Calculated properties

YRuAsO [P4/nmm, No. 129] / DFT (r2SCAN) / Y 4d orbital occupancy per atom 1.4 / occupied Y 4d band center relative to the Fermi level -4.63 eV / Ru 4d orbital occupancy per atom 7.5 / occupied Ru 4d band center relative to the Fermi level -2.45 eV / As 4s orbital occupancy per atom 1.6 / occupied As 4s band center relative to the Fermi level -11.76 eV
YTiTaIr₂ [I-4m2, No. 119] / DFT (r2SCAN) / Ir 5d orbital occupancy per atom 7.9 / occupied Ir 5d band center relative to the Fermi level -3.58 eV
Sr₂MgIrGa₂ [Ibam, No. 72] / DFT (r2SCAN) / Ir 5d orbital occupancy per atom 8.2 / occupied Ir 5d band center relative to the Fermi level -2.52 eV / Ga 4s orbital occupancy per atom 1.5 / occupied Ga 4s band center relative to the Fermi level -6.40 eV / Ga 4p orbital occupancy per atom 3.0 / occupied Ga 4p band center relative to the Fermi level -2.07 eV
Fe₂NiCu [P4mm, No. 99] / DFT (r2SCAN) / Fe 3d orbital occupancy per atom 6.7 / occupied Fe 3d band center relative to the Fermi level -2.83 eV / Ni 3d orbital occupancy per atom 8.9 / occupied Ni 3d band center relative to the Fermi level -1.93 eV / Cu 3d orbital occupancy per atom 9.7 / occupied Cu 3d band center relative to the Fermi level -3.25 eV
Ba₂SrTeO₆ [Fm-3m, No. 225] / DFT (r2SCAN) / O 2p orbital occupancy per atom 5.2 / O 2p-band center vs. VBM (occupied states) -1.71 eV
Pd₂ZnIn₂ [P-3m1, No. 164] / DFT (r2SCAN) / In 5p orbital occupancy per atom 2.2 / occupied In 5p band center relative to the Fermi level -3.22 eV
Ba2In3Al4Sn [P-4m2] / DFT (r2SCAN) / Al 3p orbital occupancy per atom 2.2 / occupied Al 3p band center relative to the Fermi level -3.21 eV / Sn 5s orbital occupancy per atom 1.4 / occupied Sn 5s band center relative to the Fermi level -7.41 eV / Sn 5p orbital occupancy per atom 2.8 / occupied Sn 5p band center relative to the Fermi level -3.26 eV
LaAlSi₂ [Pnma, No. 62] / DFT (r2SCAN) / Si 3p orbital occupancy per atom 2.8 / occupied Si 3p band center relative to the Fermi level -3.88 eV
BS2F3 [C2/c] / r2SCAN+rVV10 / B 2p orbital occupancy per atom 0.8 / B 2p-band center vs. VBM (occupied states) -8.42 eV / S 3p orbital occupancy per atom 3.8 / S 3p-band center vs. VBM (occupied states) -3.39 eV / F 2p orbital occupancy per atom 5.5 / F 2p-band center vs. VBM (occupied states) -7.00 eV
La₂Pd₃AlSn₄ [P-4m2, No. 115] / DFT (r2SCAN) / Al 3p orbital occupancy per atom 2.1 / occupied Al 3p band center relative to the Fermi level -3.80 eV / Sn 5s orbital occupancy per atom 1.3 / occupied Sn 5s band center relative to the Fermi level -7.83 eV / Sn 5p orbital occupancy per atom 2.8 / occupied Sn 5p band center relative to the Fermi level -3.05 eV
CsK₂CoO₂ [I4/mmm, No. 139] / DFT (r2SCAN) / Cs 5p orbital occupancy per atom 5.9 / Cs 5p-band center vs. VBM (occupied states) -10.51 eV / K 3p orbital occupancy per atom 5.9 / K 3p-band center vs. VBM (occupied states) -14.75 eV / Co 3d orbital occupancy per atom 7.5 / Co 3d-band center vs. VBM (occupied states) -1.78 eV
AlCrGeO₆ [P4₂nm, No. 102] / r2SCAN+U / Al 3p orbital occupancy per atom 0.6 / occupied Al 3p band center relative to the Fermi level -4.64 eV / Cr 3d orbital occupancy per atom 3.9 / occupied Cr 3d band center relative to the Fermi level -3.83 eV / Ge 4s orbital occupancy per atom 0.6 / occupied Ge 4s band center relative to the Fermi level -8.25 eV
Fr₂AgBiF₆ [Fm-3m, No. 225] / DFT (r2SCAN) / F 2p orbital occupancy per atom 5.7 / F 2p-band center vs. VBM (occupied states) -3.96 eV
CuNiCoO₄ [C2/m, No. 12] / r2SCAN+U / O 2p orbital occupancy per atom 5.0 / occupied O 2p band center relative to the Fermi level -4.23 eV
GeF₄ [I-43m, No. 217] / r2SCAN+rVV10 / Ge 4s orbital occupancy per atom 0.5 / Ge 4s-band center vs. VBM (occupied states) -5.74 eV / Ge 4p orbital occupancy per atom 0.7 / Ge 4p-band center vs. VBM (occupied states) -2.89 eV / F 2p orbital occupancy per atom 5.5 / F 2p-band center vs. VBM (occupied states) -1.32 eV
Tl2CuVS4 [Fddd] / r2SCAN+rVV10 / Tl 6s orbital occupancy per atom 1.9 / Tl 6s-band center vs. VBM (occupied states) -4.27 eV / Tl 6p orbital occupancy per atom 0.9 / Cu 3d orbital occupancy per atom 9.6 / Cu 3d-band center vs. VBM (occupied states) -2.26 eV / V 3d orbital occupancy per atom 3.8
Zr₂Rh₅InB₂ [P4/mbm, No. 127] / DFT (r2SCAN) / In 5p orbital occupancy per atom 2.3 / occupied In 5p band center relative to the Fermi level -3.75 eV / B 2p orbital occupancy per atom 2.4 / occupied B 2p band center relative to the Fermi level -4.73 eV
W2AlGe3 [P4mm] / DFT (r2SCAN) / Ge 4p orbital occupancy per atom 2.7 / occupied Ge 4p band center relative to the Fermi level -4.14 eV
C₁₂H₁₁I₂N₂ORh [P-1, No. 2] / r2SCAN+rVV10 / C 2p orbital occupancy per atom 2.7 / C 2p-band center vs. VBM (occupied states) -5.33 eV / O 2p orbital occupancy per atom 4.4 / O 2p-band center vs. VBM (occupied states) -6.89 eV / I 5p orbital occupancy per atom 5.5 / I 5p-band center vs. VBM (occupied states) -0.86 eV
ZrRh₄In₃ [I4/mmm, No. 139] / DFT (r2SCAN) / Zr 4d orbital occupancy per atom 2.8 / occupied Zr 4d band center relative to the Fermi level -3.09 eV / Rh 4d orbital occupancy per atom 8.4 / occupied Rh 4d band center relative to the Fermi level -2.58 eV / In 5s orbital occupancy per atom 1.0 / occupied In 5s band center relative to the Fermi level -6.82 eV
Ca₂Pd₆P [C2/m, No. 12] / DFT (r2SCAN) / Pd 4d orbital occupancy per atom 9.4 / occupied Pd 4d band center relative to the Fermi level -3.06 eV / P 3p orbital occupancy per atom 3.5 / occupied P 3p band center relative to the Fermi level -5.30 eV
CaRuIr₂Ga₄ [R-3m, No. 166] / DFT (r2SCAN) / Ru 4d orbital occupancy per atom 7.6 / occupied Ru 4d band center relative to the Fermi level -2.24 eV / Ir 5d orbital occupancy per atom 8.1 / occupied Ir 5d band center relative to the Fermi level -2.64 eV / Ga 4s orbital occupancy per atom 1.1 / occupied Ga 4s band center relative to the Fermi level -6.97 eV
BaSr7MnTi7O24 [R3m] / r2SCAN+U / Ba 5p orbital occupancy per atom 5.9 / Ba 5p-band center vs. VBM (occupied states) -10.14 eV / Mn 3d orbital occupancy per atom 4.8 / Mn 3d-band center vs. VBM (occupied states) -4.12 eV / Ti 3d orbital occupancy per atom 1.9 / Ti 3d-band center vs. VBM (occupied states) -3.36 eV
Sr₂Ni₃RhAs₄ [P-4m2, No. 115] / DFT (r2SCAN) / As 4p orbital occupancy per atom 3.9 / occupied As 4p band center relative to the Fermi level -3.87 eV